Simulation summary

formula	symmetry	method	Voigt–Reuss–Hill shear modulus [GPa]	VRH Young's modulus [GPa]	isotropic Poisson ratio (VRH)	isotropic aggregate V$_P$ [km s⁻¹]	v$_t$ (polycrystal) [km s⁻¹]	elastic Debye temperature θ$_D$ [K]
NiSnO$_3$	#161	SevenNet-l3i5 (machine-learned potential)	67.91	178.6	0.315	6.191	3.217	476.1